Cd2SnPbGe2P2As2 in No. 1, -1.6% (100) biaxial strain | HSE06 | strain energy per atom: 4.165 meV/atom | average in-plane normal stress (+ tensile, − compressive): -1.749 GPa